C8H8OS2 (P-1), +0.5% biaxial strain in the (001) plane by HSE06+D3(BJ) -> electron effective mass 4.26 electron masses
SnSb2Te4 (R-3m), at 3 GPa by HSE06 hybrid DFT -> calculated band gap 0.20 eV
TaRuCo2 (I4/mmm), +0.8% biaxial strain in the (001) plane by mBEEF -> density of states within about 0.2 eV of the Fermi level 0.702 states/eV per atom, mean Fermi velocity 3.339 10⁵ m/s
Sr2Ag2NiO2Se2 (I4/mmm) by r2SCAN meta-GGA -> magnetic moment 0.19 μB per atom